{"formula": "InZr2ScN", "sg": "P4/mmm", "case": "neutral Sc antisite on the Zr site, 30-site supercell, all Δμ = 0 relative to the elemental phases", "xc": "DFT (PBEsol)", "E_f [eV]": -0.5}